Calculated properties

Within r2SCAN+rVV10 with HSE06 band edges, Fd-3m TiW(100) [bcc (100)] on Pm-3m BaSnO3(100) (remark: this method failed a lab check: a barrier's change between two metals on one substrate) is found to have an electron barrier of -1.09 eV and a hole barrier of 3.68 eV. P4132 Ta3Al2C(100) on Ia-3 In2O3(100) was studied in r2SCAN+rVV10 with HSE06 band edges (remark: this method failed a lab check: a barrier's change between two metals on one substrate), where its electron barrier equals -0.506 eV and its hole barrier equals 3.11 eV. P4/mmm PdHg(101) on Pnma P2O5(100) was studied in r2SCAN+rVV10 with HSE06 band edges (remark: this method failed a lab check: a barrier's change between two metals on one substrate), where its electron barrier equals 1.20 eV and its hole barrier equals 6.40 eV. praseodymium dihydride (111)/germanium(111), coincidence cell 3 was studied in r2SCAN+rVV10 with HSE06 band edges (remark: this method failed a lab check: a barrier's change between two metals on one substrate; 4f levels left out), where its electron barrier equals 0.740 eV and its hole barrier equals -0.0691 eV. Fm-3m ThSe(100) on Fd-3m C(111) was studied in r2SCAN+rVV10 with HSE06 band edges (remark: this method failed a lab check: a barrier's change between two metals on one substrate), where its electron barrier equals 3.86 eV and its hole barrier equals 1.44 eV. Within r2SCAN+rVV10 with HSE06 band edges, Fm-3m Au(100) on Im-3 IrP3(100) (remark: this method failed a lab check: a barrier's change between two metals on one substrate) is found to have an electron barrier of 1.15 eV and a hole barrier of -0.454 eV. Within r2SCAN with HSE06 band edges, PdCoO₂ in contact with InGaP₂(001) (remark: this method failed a lab check: a barrier's change between two contacts on one III–V crystal; this method failed a lab check: a barrier's change between two nitrides or other such compounds on Si or Ge) is found to have an electron barrier of 0.176 eV and a hole barrier of 1.56 eV. Measurements on Al on CdSe find a Schottky barrier for electrons of 0.98 eV (evaporated film, capacitance measurements). Within r2SCAN with HSE06 band edges, aluminum in contact with cadmium selenide (0001̄) (remark: this method failed a lab check: a barrier's change between two contacts on one III–V crystal; this method failed a lab check: a barrier's change between two nitrides or other such compounds on Si or Ge) is found to have an electron barrier of -0.348 eV and a hole barrier of 1.76 eV. niobium phosphide (101)/germanium(111), coincidence cell 3 was studied in r2SCAN+rVV10 with HSE06 band edges (remark: this method failed a lab check: a barrier's change between two metals on one substrate), where its electron barrier equals 0.641 eV and its hole barrier equals 0.0304 eV. aluminum(111)/xenon(111) was studied in r2SCAN+rVV10 with HSE06 band edges (remark: this method failed a lab check: a barrier's change between two metals on one substrate), where its electron barrier equals 2.95 eV and its hole barrier equals 4.02 eV. Within r2SCAN+rVV10 with HSE06 band edges, the hafnium(0001)/lanthanum scandate (001) (orthorhombic perovskite structure) interface is found to have an electron barrier of 1.46 eV. Within r2SCAN+rVV10 with HSE06 band edges, chromium aluminum carbide (0001)/aluminum antimonide (111)B, coincidence cell 2 (remark: this method failed a lab check: a barrier's change between two metals on one substrate) is found to have an electron barrier of 1.11 eV and a hole barrier of 0.441 eV. I41md TaAs(001) on Pnma CaTiO3(010) was studied in r2SCAN+rVV10 with HSE06 band edges (remark: this method failed a lab check: a barrier's change between two metals on one substrate), where its electron barrier equals 0.367 eV and its hole barrier equals 3.56 eV. Within r2SCAN+rVV10 with HSE06 band edges, scandium diboride (112̄0)/AlGaN₂(100) [wurtzite (11-20)] (remark: this method failed a lab check: a barrier's change between two metals on one substrate) is found to have an electron barrier of 1.25 eV and a hole barrier of 3.14 eV. Within r2SCAN+rVV10 with HSE06 band edges, molybdenum(100)/barium hexafluoronickelate(IV) (101̄0) (remark: this method failed a lab check: a barrier's change between two metals on one substrate) is found to have an electron barrier of 0.374 eV and a hole barrier of 3.61 eV. Within r2SCAN+rVV10 with HSE06 band edges, titanium carbide (100)/strontium sulfide (100) (remark: this method failed a lab check: a barrier's change between two metals on one substrate) is found to have an electron barrier of 1.87 eV and a hole barrier of 1.55 eV. Within r2SCAN+rVV10 with HSE06 band edges, iron platinum (100)/dysprosium chloride (010) (remark: this method failed a lab check: a barrier's change between two metals on one substrate; 4f levels left out) is found to have an electron barrier of 0.303 eV and a hole barrier of 4.48 eV. Within r2SCAN+rVV10 with HSE06 band edges, the copper(111)/SnO2-terminated barium stannate (001) (cubic perovskite structure) interface is found to have an electron barrier of 0.0772 eV. Within r2SCAN with HSE06 band edges, Ir on ZnSe(001) (remark: this method failed a lab check: a barrier's change between two contacts on one III–V crystal; this method failed a lab check: a barrier's change between two nitrides or other such compounds on Si or Ge) is found to have an electron barrier of 1.57 eV and a hole barrier of 0.721 eV. Within r2SCAN+rVV10 with HSE06 band edges, silver(111)/rubidium sulfide (111) (remark: this method failed a lab check: a barrier's change between two metals on one substrate) is found to have an electron barrier of 2.19 eV and a hole barrier of 0.767 eV. Within r2SCAN+rVV10 with HSE06 band edges, Co₂FeAl(111)/magnesium oxide (100), coincidence cell 2 (remark: this method failed a lab check: a barrier's change between two metals on one substrate) is found to have an electron barrier of 3.00 eV and a hole barrier of 3.70 eV. FeNi₃(100)/indium(I) iodide (010) was studied in r2SCAN+rVV10 with HSE06 band edges (remark: this method failed a lab check: a barrier's change between two metals on one substrate), where its electron barrier equals 0.141 eV and its hole barrier equals 1.28 eV. Fm-3m Au(111) on I-42d CuPN2(110) was studied in r2SCAN+rVV10 with HSE06 band edges (remark: this method failed a lab check: a barrier's change between two metals on one substrate), where its electron barrier equals 2.10 eV and its hole barrier equals 1.19 eV. titanium(0001)/indium germanate (010), coincidence cell 3 was studied in r2SCAN+rVV10 with HSE06 band edges (remark: this method failed a lab check: a barrier's change between two metals on one substrate), where its electron barrier equals -0.0757 eV and its hole barrier equals 3.95 eV. zirconium(0001)/AlGaN₂(100) [wurtzite (11-20)], coincidence cell 4 was studied in r2SCAN+rVV10 with HSE06 band edges (remark: this method failed a lab check: a barrier's change between two metals on one substrate), where its electron barrier equals 1.64 eV and its hole barrier equals 2.75 eV. Within r2SCAN+rVV10 with HSE06 band edges, Ba₃SnO(110)/platinum dioxide (010) (remark: this method failed a lab check: a barrier's change between two metals on one substrate) is found to have an electron barrier of 1.10 eV and a hole barrier of 1.01 eV. iridium oxide (100)/cubic carbon(110) was studied in r2SCAN+rVV10 with HSE06 band edges (remark: this method failed a lab check: a barrier's change between two metals on one substrate), where its electron barrier equals 3.95 eV and its hole barrier equals 1.35 eV. Within r2SCAN+rVV10 with HSE06 band edges, Ti₈C₅(0001)/hexagonal gallium nitride (0001)A, coincidence cell 2 (remark: this method failed a lab check: a barrier's change between two metals on one substrate) is found to have an electron barrier of 1.55 eV and a hole barrier of 1.65 eV. cubic tantalum nitride (100)/cubic hafnium oxide (111) was studied in r2SCAN+rVV10 with HSE06 band edges (remark: this method failed a lab check: a barrier's change between two metals on one substrate), where its electron barrier equals 1.43 eV and its hole barrier equals 4.01 eV. Within r2SCAN+rVV10 with HSE06 band edges, 1T'-MoTe₂(001)/HgCdO₂(100) (remark: this method failed a lab check: a barrier's change between two metals on one substrate) is found to have an electron barrier of 0.275 eV and a hole barrier of 1.58 eV. Within r2SCAN+rVV10 with HSE06 band edges, Fm-3m Cu(110) on Fm-3m K2Te(110), fit 3 (remark: this method failed a lab check: a barrier's change between two metals on one substrate) is found to have an electron barrier of 0.539 eV and a hole barrier of 2.24 eV. Within r2SCAN+rVV10 with HSE06 band edges, ruthenium(0001)/barium hydride bromide (001) (remark: this method failed a lab check: a barrier's change between two metals on one substrate) is found to have an electron barrier of 1.86 eV and a hole barrier of 2.22 eV.